DFT results

Within DFT-r2SCAN, Sr2RuRhSi2 (P-4m2) (remark: doubtful: it relaxed to a cell whose proportions differ from the given one's by over 8%) is found to have an elastic constant C33 of 22.87 GPa, an elastic constant C44 of 19.30 GPa and a Poisson's ratio (Hill average) of 0.168.
CaLa2Cu4Si4 (Immm) was studied in DFT-r2SCAN, where its lattice constant a equals 4.133 Å, its lattice constant b equals 4.243 Å and its lattice constant c equals 23.88 Å.
Hg₄PbSe₅ (Imm2, no. 44) was studied in PET-MAD-S 1.6 (machine-learned potential), where its volume equals 31.5 Å³ per atom.
Gallium at the aluminum position (GaAl) in AlWTi₂ (P4/mmm, no. 123) (1/8 substitution) was studied in optB86b-vdW, where its density of states within about 0.4 eV of the Fermi level equals 0.678 states/eV per atom.
Indium at the iron position (InFe) in rhombohedral bismuth ferrite (R3c, no. 161) (1/8 substitution) was studied in DFT-HSE06, where its calculated widest gap near the Fermi level equals 3.498 eV, its calculated gap between filled and empty levels equals 3.498 eV, its net spin moment of the cell equals 5 μB and its largest spin moment on one atom equals 4.077 μB.
A neutral Pd-on-Y antisite in Y3PdAl5 (P31m) (27-atom cell, from the pure elements) was studied in DFT-r2SCAN, where its defect formation energy equals 1.83 eV.
Within DFT-r2SCAN, a neutral Ti vacancy in TiTaO4 (P21/c) (36-atom cell) is found to have a mean outward shift of the defect site's first shell of neighbours of 0.155 Å and a largest shift of a host atom of 0.219 Å.
The (11-20) facet of BiSr₂I (R-3m, no. 166) (4.9 Å thick) was studied in DFT-r2SCAN, where its surface energy equals 0.48 J/m².
Nickel at the cobalt position (NiCo) in CoAuK₂O₄ (Pm, no. 6) (1/4 substitution) was studied in DFT-PBEsol, where its calculated gap between filled and empty levels equals 0.000 eV.
Phosphorus at the sulfur position (PS) (3-fold site) in Ti₄MgS₈ (R-3m, no. 166) (1/32 substitution) was studied in DFT-r2SCAN, where its substitution energy equals 1.89 eV.
Within DFT-r2SCAN, a neutral Si vacancy in Ta2RuCoSi2 (R-3m) (24-atom cell, from the pure elements) is found to have a defect formation energy of 1.84 eV.
Neutral interstitial gold (Auᵢ) in AuPd₅Sr₈ (I-4, no. 82) (28-atom host supercell) was studied in r²SCAN+D3(BJ)-ATM, where its density of states within about 0.4 eV of the Fermi level equals 0.443 states/eV per atom.
The (0001) facet of Zn₂Pt₃ (R-3m, no. 166) (10.6 Å thick) was studied in DFT-PBEsol, where its surface energy equals 1.27 J/m².
Ti₆CO₂ (Pnnm, no. 58) was studied in DFT-HSE06, where its calculated band gap equals 0.00 eV.
The (10-11) facet of Ga₂Ag₂Mg₂Ba (R-3m, no. 166) (7.8 Å thick) was studied in r²SCAN+SOC (remark: doubtful: it includes the strain energy of another functional's geometry), where its surface energy equals 0.96 J/m².
ordered Cd₀.₅Hg₀.₅Te (Pnma, no. 62) was studied in DFT-r2SCAN, where its calculated smallest direct gap equals 0.680 eV.
Within DFT-r2SCAN, the (10-11) facet of Au₂Ca₄Ge (R-3m, no. 166) (8.6 Å thick) is found to have a work function of 2.63 eV.
Within DFT-HSE06, V4ZnGeC2 (P-6m2) is found to have a density of states within about 0.2 eV of the Fermi level of 0.424 states/eV per atom.
RbLiH2Br4 (I222) was studied in DFT-HSE06, where its mean electron mass equals 0.40 electron masses.
The (110) facet of ZnCu₂La₃ (P4/mmm, no. 123) (5.1 Å thick) was studied in vdW-DF3-opt2 (remark: doubtful), where its density of states within about 0.2 eV of the Fermi level equals 1.462 states/eV per atom.
The (001) facet of AgPd₆Mn₂ (C2/m, no. 12) (7.8 Å thick) was studied in DFT-r2SCAN (remark: not the ground state), where its net moment equals 1.09 μB per atom.
Within optB86b-vdW+U+SOC, TlSmS₂ (R-3m, no. 166) is found to have a largest spin moment on one atom of 4.931 μB and a largest orbital moment on one atom, in size of 2.471 μB.
A neutral vacant oxygen site (VO) (site 1 of 4) in GaSc₃O₆ (Cmc2₁, no. 36) (40-atom supercell, elemental reference states) was studied in DFT (LDA) (remark: doubtful: it includes the strain energy of another functional's geometry), where its defect formation energy equals 4.98 eV.
A (100) surface slab of ordered In₀.₂₅Ga₀.₇₅ (film thickness ca. 8 Å, Miller indices {110} referred to the underlying tetragonal lattice) was studied in DFT-r2SCAN, where its density of states within about 0.2 eV of the Fermi level equals 0.358 states/eV per atom.